Computed values

GaF3(01-12) at its fivefold site, reaction Ga* + 3 F* + Htfac(g) → Ga vacancy + GaF2(tfac)(g) + HF(g) (tfac = trifluoroacetylacetonate) at a top Ga atom (originally bonded to 5 F), 2.01 nm² cell; HSE06-D3(BJ)//r2SCAN+rVV10 (remark: r2SCAN+rVV10 missed its lab check on which materials etch); net reaction energy per atom removed 3.32 eV
amorphous-state HfOF2, reaction Hf* + 4 F* + 4 SiH4(g) → Hf vacancy + HfH4(g) + 4 SiH3F(g) at a top Hf atom (originally bonded to 6 F), 1.39 nm² supercell; RPBE//r2SCAN+rVV10 (remark: r2SCAN+rVV10 missed its lab check on which materials etch; one site of one small amorphous model); net reaction energy per atom removed 5.81 eV
fluorinated monoclinic HfO2(-111), with 18.3 F per nm², reaction Hf* + 4 F* + 4 CF3COOH(g) → Hf vacancy + Hf(CF3COO)4(g) + 4 HF(g) at a top Hf atom (originally bonded to 6 F; already out on the surface, 6.3 Å from its lattice site), in a rebuilt form of the surface, 1.31 nm² cell; rev-vdW-DF2//r2SCAN+rVV10 (remark: r2SCAN+rVV10 missed its lab check on which materials etch; the surface has many rebuilt forms, and lower ones may exist; the surface is metastable, as it has a lower form); net reaction energy per atom removed 2.93 eV
fluorinated rutile SnO2(110) slab with 9.3 surface F per nm², reaction Sn* + 4 F* + 4 Ga(NMe2)3(g) → Sn vacancy + Sn(NMe2)4(g) + 4 GaF(NMe2)2(g) at a top Sn atom (originally bonded to 5 O and 1 F), 1.29 nm² supercell; r2SCAN+rVV10 (remark: this method missed its lab check on which materials etch; sensitive to the slab's thickness); net reaction energy per atom removed 5.40 eV
LaF3(0001) surface, reaction La* + 3 F* + CF3COOH(g) → La vacancy + LaF2(CF3COO)(g) + HF(g) at a top La atom (originally bonded to 9 F), 1.33 nm² supercell; RPBE//r2SCAN+rVV10 (remark: r2SCAN+rVV10 missed its lab check on which materials etch); net reaction energy per atom removed 2.94 eV
ZnF2(110) surface, reaction Zn* + 2 F* + 2 iPrOH(g) → Zn vacancy + Zn(OiPr)2(g) + 2 HF(g) at a top Zn atom (originally bonded to 5 F), 1.65 nm² supercell; r2SCAN+rVV10 (remark: this method missed its lab check on which materials etch); net reaction energy per atom removed 4.62 eV
MnCl2(10-14) surface, reaction Mn* + 2 Cl* + HI(g) → Mn vacancy + MnClI(g) + HCl(g) at a top Mn atom (originally bonded to 5 Cl), 1.58 nm² supercell; rev-vdW-DF2//r2SCAN+rVV10 (remark: r2SCAN+rVV10 missed its lab check on which materials etch); net reaction energy per atom removed 2.22 eV
InF3(01-12), reaction In* + 3 F* + 2 iPrOH(g) → In vacancy + InF(OiPr)2(g) + 2 HF(g) at a top In atom (originally bonded to 6 F), 1.17 nm² cell; r2SCAN+rVV10 (remark: this method missed its lab check on which materials etch); net reaction energy per atom removed 5.49 eV